According to r²SCAN shifted to the HSE06 gap, sternbergite (AgFe2S3) (Cmce) has a zero-frequency electronic refractive index of 2.78, a high-frequency dielectric constant of 7.75, a n(589 nm) of 3.26, a long-wavelength refractive-index anisotropy of 0.238, a birefringence (λ = 589 nm) of 0.381 and a direct absorption onset at α = 1 μm⁻¹ of 2.36 eV.
According to r²SCAN shifted to the HSE06 gap, monoclinic As$_3$Na$_5$Sn (P2$_1$/c) has a zero-frequency electronic refractive index of 2.93, a high-frequency dielectric constant of 8.57, a n(589 nm) of 3.59, a long-wavelength refractive-index anisotropy of 0.079, a birefringence (λ = 589 nm) of 0.564 and a direct absorption onset at α = 1 μm⁻¹ of 1.27 eV.
According to r²SCAN+rVV10 shifted to the HSE06 gap, monoclinic C$_7$H$_7$ClCoN$_2$O$_4$ (C2/c) has a zero-frequency electronic refractive index of 1.65, a high-frequency dielectric constant of 2.72, a n(589 nm) of 1.67, a long-wavelength refractive-index anisotropy of 0.215, a birefringence (λ = 589 nm) of 0.226 and an Abbe number V$_d$ of 54.
According to r²SCAN+rVV10 shifted to the HSE06 gap, triclinic C$_{16}$H$_{10}$F$_4$I$_2$N$_6$O$_2$ (P$\bar{1}$) has a zero-frequency electronic refractive index of 1.82, a high-frequency dielectric constant of 3.31, a n(589 nm) of 1.87, a long-wavelength refractive-index anisotropy of 0.408, a birefringence (λ = 589 nm) of 0.457 and an Abbe number V$_d$ of 21.
According to r²SCAN+rVV10 shifted to the HSE06 gap, monoclinic Cl$_4$InKZn (P2$_1$/m) has a zero-frequency electronic refractive index of 1.84, a high-frequency dielectric constant of 3.40, a n(589 nm) of 1.90, a long-wavelength refractive-index anisotropy of 0.051, a birefringence (λ = 589 nm) of 0.058 and an Abbe number V$_d$ of 23.
At the r²SCAN+rVV10 shifted to the HSE06 gap level, CuTiPS5 (P-1) shows a zero-frequency electronic refractive index of 2.73, a high-frequency dielectric constant of 7.46, a n(589 nm) of 3.40, a long-wavelength refractive-index anisotropy of 0.264, a birefringence (λ = 589 nm) of 0.854 and a direct absorption onset at α = 1 μm⁻¹ of 1.79 eV.
At the r²SCAN+rVV10 shifted to the HSE06 gap level, C3H5N7O5 (P21) shows a zero-frequency electronic refractive index of 1.74, a high-frequency dielectric constant of 3.03, a n(589 nm) of 1.78, a long-wavelength refractive-index anisotropy of 0.231, a birefringence (λ = 589 nm) of 0.234 and an Abbe number V$_d$ of 26.
According to r²SCAN+rVV10 shifted to the HSE06 gap, monoclinic BiCmBr$_6$ (C2) has a zero-frequency electronic refractive index of 2.04, a high-frequency dielectric constant of 4.15, a n(589 nm) of 2.11, a long-wavelength refractive-index anisotropy of 0.044, a birefringence (λ = 589 nm) of 0.050 and an Abbe number V$_d$ of 20.
According to r²SCAN+rVV10 shifted to the HSE06 gap, orthorhombic GaNaSTe (I2$_1$2$_1$2$_1$) has a zero-frequency electronic refractive index of 2.36, a high-frequency dielectric constant of 5.58, a n(589 nm) of 2.52, a long-wavelength refractive-index anisotropy of 0.058, a birefringence (λ = 589 nm) of 0.050 and an Abbe number V$_d$ of 11.
At the r²SCAN shifted to the HSE06 gap level, trigonal KO$_6$RhTe (P312) shows a zero-frequency electronic refractive index of 2.21, a high-frequency dielectric constant of 4.86, a n(589 nm) of 2.13, a long-wavelength refractive-index anisotropy of 0.364, a birefringence (λ = 589 nm) of 0.911 and a direct absorption onset at α = 1 μm⁻¹ of 1.76 eV.
At the r²SCAN+rVV10 shifted to the HSE06 gap level, Sr2UNpS6 (P21/c) shows a zero-frequency electronic refractive index of 2.43, a high-frequency dielectric constant of 5.89, a n(589 nm) of 2.92, a long-wavelength refractive-index anisotropy of 0.061, a birefringence (λ = 589 nm) of 0.217 and a direct absorption onset at α = 1 μm⁻¹ of 2.12 eV.
At the r²SCAN shifted to the HSE06 gap level, orthorhombic BaCuH$_3$ (Cmc2$_1$) shows a zero-frequency electronic refractive index of 2.30, a high-frequency dielectric constant of 5.31, a n(589 nm) of 2.54, a long-wavelength refractive-index anisotropy of 0.027, a birefringence (λ = 589 nm) of 0.039 and a direct absorption onset at α = 1 μm⁻¹ of 2.73 eV.
According to r²SCAN+U shifted to the HSE06 gap, MgCrSi4O10 (P4/ncc) has a zero-frequency electronic refractive index of 1.62, a high-frequency dielectric constant of 2.61, a n(589 nm) of 1.63, a long-wavelength refractive-index anisotropy of 0.003, a birefringence (λ = 589 nm) of 0.005 and an Abbe number V$_d$ of 62.
According to r²SCAN+rVV10 shifted to the HSE06 gap, monoclinic PaRb$_2$Sc$_2$Se$_6$ (C2/m) has a zero-frequency electronic refractive index of 2.26, a high-frequency dielectric constant of 5.12, a n(589 nm) of 2.36, a long-wavelength refractive-index anisotropy of 0.216, a birefringence (λ = 589 nm) of 0.257 and a direct absorption onset at α = 1 μm⁻¹ of 1.88 eV.
According to r²SCAN shifted to the HSE06 gap, trigonal BiNbO$_6$Sr (P$\bar{3}$1c) has a zero-frequency electronic refractive index of 2.09, a high-frequency dielectric constant of 4.37, a n(589 nm) of 2.19, a long-wavelength refractive-index anisotropy of 0.221, a birefringence (λ = 589 nm) of 0.274 and an Abbe number V$_d$ of 14.
At the r²SCAN shifted to the HSE06 gap level, orthorhombic Br$_2$LiO$_4$Sb$_3$ (Amm2) shows a zero-frequency electronic refractive index of 2.35, a high-frequency dielectric constant of 5.54, a n(589 nm) of 2.48, a long-wavelength refractive-index anisotropy of 0.147, a birefringence (λ = 589 nm) of 0.171 and a direct absorption onset at α = 1 μm⁻¹ of 3.57 eV.